We ran PBEsol on HSE06 geometries on interstitial C in 3C-SiC (F-43m) (3C polytype, charge +1, spin 1/2, about D2 symmetry, nucleus: C with 4 Si at 1.86 to 1.89 Å, 5.76 Å from the atom with the most spin, mean of 4 alike) and found that its isotropic ¹³C hyperfine coupling constant is 4.28 MHz, its dipolar part of the ¹³C hyperfine interaction, (A∥ − A_iso)/2 is 0.45 MHz and its local spin population from Voronoi analysis is 0.005 electrons.